Computed values

DFT-r2SCAN gives a Zn atom (bonded to 4 O; 2.61 Å from the defect) at interstitial H (charge -1; as a hydroxyl; nearest metals Zn at 2.4 Å, Zn at 2.6 Å, In at 2.8 Å, In at 2.8 Å and In at 2.9 Å) in amorphous InGaZnO4 (remark: not checked against measurements; a learned potential made the glass; it may ionize in a larger cell; metals trap two of the electrons, and in HSE06 such forms are almost never as stable as charge +1; without the cell's charged background, about 0.2 eV higher per unit of positive charge; with the core hole its sign may differ) an initial-state chemical shift of the Zn 1s binding energy from its mean in the defect-free film of -0.20 eV and a Zn 1s BE shift (initial state only, same atom, defective minus pristine) of 0.04 eV. DFT-r2SCAN gives a Zn atom (bonded to 4 O; 3.43 Å from the defect) at an O vacancy (charge 0; the missing O was bonded to 2 In and 1 Zn; nearest metals In at 1.7 Å, Zn at 1.8 Å, In at 1.9 Å, In at 3.3 Å and Zn at 3.3 Å) in amorphous multicomponent oxide with In, Ga and Zn cations in a mole ratio of 3:1:1 (remark: not checked against measurements; a learned potential made the glass; it may ionize in a larger cell; includes a lasting rearrangement of the glass; with the core hole its sign may differ) an initial-state chemical shift of the Zn 1s binding energy from its mean in the defect-free film of -0.24 eV and a Zn 1s BE shift (initial state only, same atom, defective minus pristine) of -0.08 eV. DFT-r2SCAN gives a Zn atom (bonded to 4 O; 3.93 Å from the defect) (the lower in shift of 2 such) at an O vacancy holding one H (charge +1; as H on metal; the missing O was bonded to 1 In and 3 Zn; nearest metals Zn at 1.9 Å, Zn at 1.9 Å, Zn at 2.5 Å, In at 2.7 Å and In at 3.3 Å) in amorphous In-Zn oxide (In:Zn = 1:3) (remark: not checked against measurements; a learned potential made the glass; the structure isn't a minimum in HSE06; without the cell's charged background, about 0.2 eV higher per unit of positive charge; with the core hole its sign may differ) an initial-state chemical shift of the Zn 1s binding energy from its mean in the defect-free film of -0.16 eV and a Zn 1s BE shift (initial state only, same atom, defective minus pristine) of 0.05 eV. DFT-r2SCAN predicts that a Zn atom (bonded to 4 O; 3.99 Å from the defect) at interstitial H (charge -1; as H on metal; nearest metals Zn at 1.6 Å, Zn at 1.8 Å, In at 2.9 Å, Zn at 3.0 Å and In at 3.3 Å) in amorphous In-Ga-Zn oxide (In:Ga:Zn = 1:1:4) (remark: not checked against measurements; a learned potential made the glass; usually not the lowest form at this charge; without the cell's charged background, about 0.2 eV higher per unit of positive charge; with the core hole its sign may differ) has an initial-state chemical shift of the Zn 1s binding energy from its mean in the defect-free film of -0.10 eV and a Zn 1s BE shift (initial state only, same atom, defective minus pristine) of 0.11 eV. DFT-r2SCAN gives a Zn atom (bonded to 3 O; to 4 O without the defect; 2.64 Å from the defect) at an O vacancy (charge +2; the missing O was bonded to 1 Ga and 2 Zn; nearest metals Zn at 2.3 Å, Zn at 2.6 Å, Zn at 2.7 Å, Zn at 2.7 Å and Ga at 3.1 Å) in a-GaZnO (Ga:Zn = 1:5) (remark: not checked against measurements; a learned potential made the glass; includes a lasting rearrangement of the glass; without the cell's charged background, about 0.2 eV higher per unit of positive charge; with the core hole its sign may differ) an initial-state chemical shift of the Zn 1s binding energy from its mean in the defect-free film of 0.71 eV and a Zn 1s BE shift (initial state only, same atom, defective minus pristine) of 1.10 eV. DFT-r2SCAN gives a Zn atom (bonded to 4 O; 2.51 Å from the defect) at an O vacancy holding one H (charge +1; as H on metal; the missing O was bonded to 3 In and 1 Zn; nearest metals In at 2.0 Å, In at 2.3 Å, In at 2.5 Å, Zn at 2.6 Å and Zn at 2.6 Å) in amorphous In-Zn oxide (In:Zn = 1:1) (remark: not checked against measurements; a learned potential made the glass; without the cell's charged background, about 0.2 eV higher per unit of positive charge; with the core hole its sign may differ) an initial-state chemical shift of the Zn 1s binding energy from its mean in the defect-free film of 0.30 eV and a Zn 1s BE shift (initial state only, same atom, defective minus pristine) of 0.20 eV. DFT-r2SCAN gives a Zn atom (bonded to 4 O; 2.36 Å from the defect) at interstitial H (charge +1; as a hydroxyl; nearest metals Ga at 2.3 Å, Zn at 2.4 Å, Zn at 2.5 Å, Zn at 2.6 Å and In at 3.1 Å) in amorphous multicomponent oxide with In, Ga and Zn cations in a mole ratio of 1:1:2 (remark: not checked against measurements; a learned potential made the glass; without the cell's charged background, about 0.2 eV higher per unit of positive charge; with the core hole its sign may differ) an initial-state chemical shift of the Zn 1s binding energy from its mean in the defect-free film of 0.31 eV and a Zn 1s BE shift (initial state only, same atom, defective minus pristine) of 0.46 eV. DFT-r2SCAN gives a Zn atom (bonded to 4 O; 3.99 Å from the defect) at an O vacancy holding one H (charge -1; as H on metal; the missing O was bonded to 3 Ga and 1 Zn; nearest metals Ga at 2.0 Å, Ga at 2.2 Å, Ga at 2.4 Å, Zn at 2.4 Å and Ga at 3.0 Å) in amorphous multicomponent oxide with In, Ga and Zn cations in a mole ratio of 1:3:2 (remark: not checked against measurements; a learned potential made the glass; it may ionize in a larger cell; metals trap two of the electrons, and in HSE06 such forms are almost never as stable as charge +1; includes a lasting rearrangement of the glass; without the cell's charged background, about 0.2 eV higher per unit of positive charge; with the core hole its sign may differ) an initial-state chemical shift of the Zn 1s binding energy from its mean in the defect-free film of -0.02 eV and a Zn 1s BE shift (initial state only, same atom, defective minus pristine) of -0.05 eV. DFT-r2SCAN predicts that a Zn atom (bonded to 3 O; to 4 O without the defect; 1.64 Å from the defect) at an O vacancy (charge 0; the missing O was bonded to 1 In, 1 Ga and 1 Zn; nearest metals Ga at 1.6 Å, Zn at 1.6 Å, In at 2.0 Å, In at 3.5 Å and Ga at 3.6 Å) in amorphous In-Ga-Zn oxide (In:Ga:Zn = 2:1:2) (remark: not checked against measurements; a learned potential made the glass; with the core hole its sign may differ) has an initial-state chemical shift of the Zn 1s binding energy from its mean in the defect-free film of 0.77 eV and a Zn 1s BE shift (initial state only, same atom, defective minus pristine) of 1.10 eV. DFT-r2SCAN predicts that a Zn atom (bonded to 5 O; 3.06 Å from the defect) at interstitial H (charge -1; as H on metal; nearest metals In at 2.0 Å, In at 2.0 Å, In at 2.5 Å, In at 3.0 Å and Zn at 3.1 Å) in amorphous In-Ga-Zn oxide (In:Ga:Zn = 10:1:1) (remark: not checked against measurements; a learned potential made the glass; usually not the lowest form at this charge; without the cell's charged background, about 0.2 eV higher per unit of positive charge; with the core hole its sign may differ) has an initial-state chemical shift of the Zn 1s binding energy from its mean in the defect-free film of -0.20 eV and a Zn 1s BE shift (initial state only, same atom, defective minus pristine) of 0.01 eV. DFT-r2SCAN predicts that a Zn atom (bonded to 4 O; 3.49 Å from the defect) at an O vacancy holding one H (charge -1; as H on metal; the missing O was bonded to 1 In and 3 Zn; nearest metals Zn at 1.8 Å, Zn at 2.2 Å, In at 2.3 Å, Zn at 2.5 Å and Zn at 3.1 Å) in amorphous In-Zn oxide (In:Zn = 1:5) (remark: not checked against measurements; a learned potential made the glass; it may ionize in a larger cell; metals trap two of the electrons, and in HSE06 such forms are almost never as stable as charge +1; without the cell's charged background, about 0.2 eV higher per unit of positive charge; with the core hole its sign may differ) has an initial-state chemical shift of the Zn 1s binding energy from its mean in the defect-free film of 0.19 eV and a Zn 1s BE shift (initial state only, same atom, defective minus pristine) of -0.10 eV.